DFT results

- HfPtPd2 in Cmcm: HSE12s computed band gap 0.00 eV